Formula; Case; Functional; Remark; Out-of-plane polar cation-anion offset in cation plane 7 [Å]; Out-of-plane polar cation-anion offset in cation plane 8 [Å]; Out-of-plane polar cation-anion offset in cation plane 9 [Å]; Out-of-plane polar cation-anion offset in cation plane 10 [Å]; Out-of-plane polar cation-anion offset in cation plane 11 [Å]; Out-of-plane polar cation-anion offset in cation plane 12 [Å]
a shorted capacitor of tetragonal (P4mm) PbTiO3 (001) on SrO-ended SrRuO3(001) and under SrO-ended SrMoO3(001); 17 cation planes thick, ending in TiO2, cubic perovskite SrRuO3 and cubic perovskite SrMoO3 strained to fit the film, abrupt single-domain model, polarized away from the top interface, planes counted from the interface that the polarization points away from; r2SCAN+rVV10; not checked against measurements; 0.26; 0.33; 0.26; 0.33; 0.26; 0.33